LDA gives wurtzite Al0.67Sc0.33N with 2.08% Gd on the cation sublattice (fully relaxed Al31Sc16GdN48 supercell, one special quasi-random structure) a clamped static relative permittivity perpendicular to the c axis of 10.00 and a low-frequency dielectric constant for E ∥ c, clamped cell of 13.99. PBEsol predicts that wurtzite GaN with 33.3% Gd on the cation sublattice ((0001) film, -2% biaxial strain, one Ga32Gd16N48 SQS) (remark: not checked against measurements) has a clamped static relative permittivity perpendicular to the c axis of 12.48 and a low-frequency dielectric constant for E ∥ c, clamped cell of 14.52. PBEsol gives GaN (wurtzite), Zn content 16.7% and Ge content 16.7% of cation sites (fully relaxed Ga32Zn8Ge8N48 supercell, one special quasi-random structure) (remark: not checked against measurements) a clamped static relative permittivity perpendicular to the c axis of 10.89 and a low-frequency dielectric constant for E ∥ c, clamped cell of 11.94. r2SCAN+rVV10 gives cation-deficient wurtzite AlN with 2.08% of cation sites vacant to compensate Hf on 6.25% of cation sites (fully relaxed Al44Hf3N48 supercell, one special quasi-random structure) a clamped static relative permittivity perpendicular to the c axis of 8.25 and a low-frequency dielectric constant for E ∥ c, clamped cell of 10.02. r2SCAN+rVV10 predicts that ZnO (wurtzite), Na content 4.17% and B content 4.17% of cation sites (fully relaxed Zn44Na2B2O48 supercell, one special quasi-random structure) (remark: not checked against measurements) has a clamped static relative permittivity perpendicular to the c axis of 9.01 and a low-frequency dielectric constant for E ∥ c, clamped cell of 9.49. r²SCAN predicts that wurtzite AlN with Zn on 2.08% of the cation sites and O on 2.08% of the anion sites (fully relaxed Al47ZnN47O supercell, one special quasi-random structure) has a clamped static relative permittivity perpendicular to the c axis of 7.81 and a low-frequency dielectric constant for E ∥ c, clamped cell of 9.19. r²SCAN gives wurtzite AlN with 16.7% B on the cation sublattice ((0001) film, -1% biaxial strain, one Al40B8N48 SQS) (remark: not checked against measurements) a clamped static relative permittivity perpendicular to the c axis of 8.37 and a low-frequency dielectric constant for E ∥ c, clamped cell of 10.40. HSE06 predicts that wurtzite AlN co-doped with 12.5% Mg and 12.5% Zr on the cation sublattice, with the dopants forming complete columns along the c axis (no external stress, supercell composition Al36Mg6Zr6N48) has a clamped static relative permittivity perpendicular to the c axis of 8.74 and a low-frequency dielectric constant for E ∥ c, clamped cell of 12.29. PBEsol gives cation-deficient wurtzite ZnO with 4.17% of cation sites vacant to compensate Al on 8.33% of cation sites (fully relaxed Zn42Al4O48 supercell, one special quasi-random structure) (remark: not checked against measurements) a clamped static relative permittivity perpendicular to the c axis of 9.43 and a low-frequency dielectric constant for E ∥ c, clamped cell of 10.51. LDA gives wurtzite GaN with In on 8.33% of the cation sites ((0001) film at 0% biaxial strain, one quasi-random Ga44In4N48 cell) (remark: not checked against measurements) a clamped static relative permittivity perpendicular to the c axis of 10.01 and a low-frequency dielectric constant for E ∥ c, clamped cell of 11.05. r2SCAN+rVV10 predicts that GaN (wurtzite), Ca content 16.7% and Si content 16.7% of cation sites ((0001) film, -2% biaxial strain, one Ga32Ca8Si8N48 SQS) (remark: not checked against measurements) has a clamped static relative permittivity perpendicular to the c axis of 10.07 and a low-frequency dielectric constant for E ∥ c, clamped cell of 11.84. HSE06 gives Al0.67Sc0.33N (wurtzite), Ca content 2.08% and Ti content 2.08% of cation sites (fully relaxed Al30Sc16TiCaN48 supercell, one special quasi-random structure) a clamped static relative permittivity perpendicular to the c axis of 9.48 and a low-frequency dielectric constant for E ∥ c, clamped cell of 13.25.